We ran ωB97M-V/SMD//B3LYP-D4 on aqueous-phase Si(SiH3)2(OH)-SiH3 (before reaction begins at the bond denoted by the dash) and found that its Wiberg index of the scissile Si–Si bond to the leaving group is 0.95, its partial charge on the central Si from IAO population analysis is 0.52 e, its IAO charge q(Si) of the leaving atom is 0.36 e, its HOMO energy is -9.275 eV and its lowest unoccupied MO energy (orbital may be spatially diffuse) is 0.667 eV.

When the first intermediate in the aqueous cleavage of the Si-Si bond of Si(SiH3)2(OH)-SiH3 (a cluster model of silicon) by water (helped by NH3) (3 further explicit waters, etchant at 1 mol/L, associative path; at this point: adduct) is calculated with ωB97M-V/SMD//B3LYP-D4, the Wiberg index of the scissile Si–Si bond to the leaving group is 0.91, the partial charge on the central Si from IAO population analysis is 0.80 e and the IAO charge q(Si) of the leaving atom is 0.28 e.

When the first transition state in the aqueous cleavage of the Si-Si bond of Si(SiH3)F2-SiH3 (a cluster model of silicon) by water (3 further explicit waters, in pure water, associative path; at this point: Si-O forms and 2 H transfers) is calculated with ωB97M-V/SMD//B3LYP-D4, the Wiberg index of the scissile Si–Si bond to the leaving group is 0.91, the partial charge on the central Si from IAO population analysis is 1.20 e, the IAO charge q(Si) of the leaving atom is 0.29 e and the Si-O Wiberg bond order (forming bond) is 0.49.

When the second transition state in the aqueous cleavage of the Si-Si bond of Si(OSiH3)2(SiH3)-SiH3 (a cluster model of silicon under its native oxide) by OH⁻ (3 further explicit waters, etchant at 1 mol/L, associative path; at this point: Si-Si breaks) is calculated with ωB97M-V/SMD//B3LYP-D4, the Wiberg index of the scissile Si–Si bond to the leaving group is 0.35, the partial charge on the central Si from IAO population analysis is 1.38 e and the IAO charge q(Si) of the leaving atom is -0.16 e.

We ran ωB97M-V/SMD//B3LYP-D4 on the second transition state in the aqueous cleavage of the Si-Si bond of Si(OH)2F-SiH3 (a cluster model of silicon) by HF2⁻ (3 further explicit waters, etchant at 1 mol/L, associative path; at this point: Si-Si breaks) and found that its Wiberg index of the scissile Si–Si bond to the leaving group is 0.22, its partial charge on the central Si from IAO population analysis is 1.97 e and its IAO charge q(Si) of the leaving atom is -0.26 e.

When the transition state in the aqueous oxidation of the Si-Si bond of Si(OSiH3)3-SiH3 (a cluster model of silicon under its native oxide) by H2O2 (3 further explicit waters, etchant at 1 mol/L, one-step oxidation; at this point: 2 Si-O bonds form, Si-Si breaks, O-O breaks and 4 H transfers) is calculated with ωB97M-V/SMD//B3LYP-D4, the Wiberg index of the scissile Si–Si bond to the leaving group is 0.64, the partial charge on the central Si from IAO population analysis is 1.60 e, the IAO charge q(Si) of the leaving atom is 0.32 e and the Si-O Wiberg bond order (forming bond) is 0.59.

When the intermediate in the aqueous cleavage of the Si-Si bond of Si(SiH3)(PH2)(OH)-SiH3 (a cluster model of silicon with phosphorus) by water (3 further explicit waters, in pure water, associative path; at this point: adduct) is calculated with ωB97M-V/SMD//B3LYP-D4, the Wiberg index of the scissile Si–Si bond to the leaving group is 0.76, the partial charge on the central Si from IAO population analysis is 0.89 e and the IAO charge q(Si) of the leaving atom is 0.13 e.

We ran ωB97M-V/SMD//B3LYP-D4 on the first transition state in the aqueous cleavage of the Si-Si bond of Si(OH)3-SiH3 (a cluster model of silicon) by OH⁻ (4 further explicit waters, etchant at 1 mol/L, associative path; at this point: Si-O forms) and found that its Wiberg index of the scissile Si–Si bond to the leaving group is 0.89, its partial charge on the central Si from IAO population analysis is 1.52 e, its IAO charge q(Si) of the leaving atom is 0.29 e and its Si-O Wiberg bond order (forming bond) is 0.19.

We ran ωB97M-V/SMD//B3LYP-D4 on the second transition state in the aqueous cleavage of the Si-Si bond of SiH2(OH)-SiH3 (a cluster model of silicon) by F⁻ (3 further explicit waters, etchant at 1 mol/L, associative path; at this point: Si-Si breaks) and found that its Wiberg index of the scissile Si–Si bond to the leaving group is 0.28, its partial charge on the central Si from IAO population analysis is 1.35 e and its IAO charge q(Si) of the leaving atom is -0.22 e.

When the first intermediate in the aqueous cleavage of the Si-Si bond of Si(OH)3-SiH3 (a cluster model of silicon) by NH3 (3 further explicit waters, etchant at 1 mol/L, associative path; at this point: adduct) is calculated with ωB97M-V/SMD//B3LYP-D4, the Wiberg index of the scissile Si–Si bond to the leaving group is 0.86, the partial charge on the central Si from IAO population analysis is 1.51 e, the IAO charge q(Si) of the leaving atom is 0.25 e and the new-bond Si–N Wiberg index is 0.38.

When the intermediate in the aqueous cleavage of the Si-Si bond of SiH(SiH3)2-SiH3 (a cluster model of silicon) by HF with H3O⁺ (3 further explicit waters, etchant at 1 mol/L, its parts already together, associative path; at this point: adduct) is calculated with ωB97M-V/SMD//B3LYP-D4, the Wiberg index of the scissile Si–Si bond to the leaving group is 0.75, the partial charge on the central Si from IAO population analysis is 0.45 e, the IAO charge q(Si) of the leaving atom is 0.15 e and the new-bond Si–F Wiberg index is 0.34.

When the second transition state in the aqueous oxidation of the Si-Si bond of Si(SiH3)F2-SiH3 (a cluster model of silicon) by H2O2 with NH3 (3 further explicit waters, etchant at 1 mol/L, its parts already together, multistep oxidation; at this point: Si-O forms, Si-Si breaks and O-O breaks) is calculated with ωB97M-V/SMD//B3LYP-D4, the Wiberg index of the scissile Si–Si bond to the leaving group is 0.67, the partial charge on the central Si from IAO population analysis is 1.30 e and the IAO charge q(Si) of the leaving atom is 0.27 e.

When the intermediate in the aqueous oxidation of the Si-Si bond of Si(SiH3)2(OH)-SiH3 (a cluster model of silicon) by HO2⁻ (4 further explicit waters, etchant at 1 mol/L, multistep oxidation; at this point: adduct) is calculated with ωB97M-V/SMD//B3LYP-D4, the Wiberg index of the scissile Si–Si bond to the leaving group is 0.88, the partial charge on the central Si from IAO population analysis is 0.76 e and the IAO charge q(Si) of the leaving atom is 0.28 e.

When the first intermediate in the aqueous cleavage of the Si-Si bond of Si(OSiH3)(SiH3)(OH)-SiH3 (a cluster model of silicon with oxygen) by OH⁻ (3 further explicit waters, etchant at 1 mol/L, associative path; at this point: adduct) is calculated with ωB97M-V/SMD//B3LYP-D4, the Wiberg index of the scissile Si–Si bond to the leaving group is 0.90, the partial charge on the central Si from IAO population analysis is 1.12 e and the IAO charge q(Si) of the leaving atom is 0.28 e.

We ran ωB97M-V/SMD//B3LYP-D4 on the first transition state in the aqueous cleavage of the Si-Si bond of Si(OH)-Si across the dimer of a nine-atom cage cut from Si(100) and capped with H (a cluster model of silicon) by water (3 further explicit waters, in pure water, direct path with no adduct; at this point: Si-O forms, Si-Si breaks and H transfer) and found that its Wiberg index of the scissile Si–Si bond to the leaving group is 0.55, its partial charge on the central Si from IAO population analysis is 0.84 e, its IAO charge q(Si) of the leaving atom is -0.25 e and its Si-O Wiberg bond order (forming bond) is 0.44.

We ran ωB97M-V/SMD//B3LYP-D4 on the first transition state in the aqueous cleavage of the Si-Si bond of Si(SiH3)(OH)2-SiH3 (a cluster model of silicon) by water (3 further explicit waters, in pure water, direct path with no adduct; at this point: Si-O forms, Si-Si breaks and H transfer) and found that its Wiberg index of the scissile Si–Si bond to the leaving group is 0.29, its partial charge on the central Si from IAO population analysis is 1.41 e, its IAO charge q(Si) of the leaving atom is -0.20 e and its Si-O Wiberg bond order (forming bond) is 0.62.

When the second transition state in the aqueous cleavage of the Si-Si bond of Si(OH)3-SiH3 (a cluster model of silicon) by water (6 further explicit waters, in pure water, associative path; at this point: Si-Si breaks and H transfer) is calculated with ωB97M-V/SMD//B3LYP-D4, the Wiberg index of the scissile Si–Si bond to the leaving group is 0.33, the partial charge on the central Si from IAO population analysis is 1.82 e and the IAO charge q(Si) of the leaving atom is -0.21 e.

We ran ωB97M-V/SMD//B3LYP-D4 on the intermediate in the aqueous cleavage of the Si-Si bond of Si(SiH3)F2-SiH3 (a cluster model of silicon) by HF (3 further explicit waters, etchant at 1 mol/L, associative path; at this point: adduct) and found that its Wiberg index of the scissile Si–Si bond to the leaving group is 0.93, its partial charge on the central Si from IAO population analysis is 1.20 e and its IAO charge q(Si) of the leaving atom is 0.33 e.

We ran ωB97M-V/SMD//B3LYP-D4 on the second transition state in the aqueous cleavage of the Si-Si bond of Si(SiH3)(OH)2-SiH3 (a cluster model of silicon) by water (helped by ethylenediamine) (3 further explicit waters, etchant at 1 mol/L, associative path; at this point: Si-Si breaks) and found that its Wiberg index of the scissile Si–Si bond to the leaving group is 0.38, its partial charge on the central Si from IAO population analysis is 1.39 e and its IAO charge q(Si) of the leaving atom is -0.14 e.

When the first intermediate in the aqueous cleavage of the Si-Si bond of Si(SiH3)(OH)F-SiH3 (a cluster model of silicon) by HF2⁻ (3 further explicit waters, etchant at 1 mol/L, associative path; at this point: adduct) is calculated with ωB97M-V/SMD//B3LYP-D4, the Wiberg index of the scissile Si–Si bond to the leaving group is 0.91, the partial charge on the central Si from IAO population analysis is 1.17 e and the IAO charge q(Si) of the leaving atom is 0.30 e.

We ran ωB97M-V/SMD//B3LYP-D4 on the first transition state in the aqueous cleavage of the Si-Si bond of Si(OH)F-Si on an edge of a ten-atom cage cut from silicon and capped with H, as on a (100) face (a cluster model of silicon) by OH⁻ (3 further explicit waters, etchant at 1 mol/L, associative path; at this point: Si-O forms and H transfer) and found that its Wiberg index of the scissile Si–Si bond to the leaving group is 0.90, its partial charge on the central Si from IAO population analysis is 1.17 e, its IAO charge q(Si) of the leaving atom is -0.03 e and its Si-O Wiberg bond order (forming bond) is 0.21.

When the first intermediate in the aqueous cleavage of the Si-Si bond of SiH(SiH3)2-SiH3 (a cluster model of silicon) by water (helped by NH3) (3 further explicit waters, etchant at 1 mol/L, associative path; at this point: adduct) is calculated with ωB97M-V/SMD//B3LYP-D4, the Wiberg index of the scissile Si–Si bond to the leaving group is 0.96, the partial charge on the central Si from IAO population analysis is 0.37 e, the IAO charge q(Si) of the leaving atom is 0.33 e and the new-bond Si–O Wiberg index is 0.37.

When the first transition state in the aqueous oxidation of the Si-Si bond of Si(OH)-Si under the dimer of a nine-atom cage cut from Si(100) and capped with H (a cluster model of silicon) by peracetic acid (3 further explicit waters, etchant at 1 mol/L, multistep oxidation; at this point: Si-O forms and 2 H transfers) is calculated with ωB97M-V/SMD//B3LYP-D4, the Wiberg index of the scissile Si–Si bond to the leaving group is 0.87, the partial charge on the central Si from IAO population analysis is 0.72 e, the IAO charge q(Si) of the leaving atom is 0.15 e and the Si-O Wiberg bond order (forming bond) is 0.36.

When the first intermediate in the aqueous cleavage of the Si-Si bond of SiH2(OH)-SiF3 (a cluster model of silicon) by HF (3 further explicit waters, etchant at 1 mol/L, associative path; at this point: adduct) is calculated with ωB97M-V/SMD//B3LYP-D4, the Wiberg index of the scissile Si–Si bond to the leaving group is 0.70, the partial charge on the central Si from IAO population analysis is 1.09 e, the IAO charge q(Si) of the leaving atom is 1.40 e and the new-bond Si–F Wiberg index is 0.44.